At the PBEsol + spin-orbit coupling level, CuAuSn (space group No. 139) shows a resistivity ρa at T = 300 K of 9.4 μΩ·cm and a resistivity parallel to c at 300 K of 18 μΩ·cm. According to r2SCAN, Sc₃Cu₄Ge₄ (space group No. 71) has a resistivity ρa at T = 300 K of 14 μΩ·cm, a b-axis resistivity at 300 K of 19 μΩ·cm and a resistivity parallel to c at 300 K of 35 μΩ·cm. According to PBEsol, CoPd7 (space group I4/mmm) has a resistivity ρa at T = 300 K of 6.1 μΩ·cm and a resistivity parallel to c at 300 K of 7.1 μΩ·cm. At the PBEsol level, Fe₃Pt₄Ag (space group No. 123) shows a resistivity ρa at T = 300 K of 4.3 μΩ·cm and a resistivity parallel to c at 300 K of 7.7 μΩ·cm. At the PBEsol + spin-orbit coupling level, SrAuAl₆ (space group No. 123) shows a resistivity ρa at T = 300 K of 14 μΩ·cm and a resistivity parallel to c at 300 K of 23 μΩ·cm. At the r2SCAN level, TbNiAl (space group P-62m) shows a resistivity ρa at T = 300 K of 75 μΩ·cm and a resistivity parallel to c at 300 K of 26 μΩ·cm. At the r2SCAN level, LaNi₂GeAs (space group No. 129) shows a resistivity ρa at T = 300 K of 23 μΩ·cm and a resistivity parallel to c at 300 K of 33 μΩ·cm. At the r2SCAN level, LaPdGe₂ (space group No. 63) shows a resistivity ρa at T = 300 K of 23 μΩ·cm, a b-axis resistivity at 300 K of 65 μΩ·cm and a resistivity parallel to c at 300 K of 24 μΩ·cm. According to r2SCAN, ScCu₂Si₂ (space group No. 139) has a resistivity ρa at T = 300 K of 9.4 μΩ·cm and a resistivity parallel to c at 300 K of 11 μΩ·cm. At the r2SCAN level, Ta₃W (space group No. 123) shows a resistivity ρa at T = 300 K of 11 μΩ·cm and a resistivity parallel to c at 300 K of 11 μΩ·cm. According to r2SCAN, BaGa₄ (space group No. 139) has a resistivity ρa at T = 300 K of 18 μΩ·cm and a resistivity parallel to c at 300 K of 38 μΩ·cm. According to r2SCAN, Ba₃GaAlGe₂ (space group No. 44) has a resistivity ρa at T = 300 K of 52 μΩ·cm, a b-axis resistivity at 300 K of 110 μΩ·cm and a resistivity parallel to c at 300 K of 910 μΩ·cm.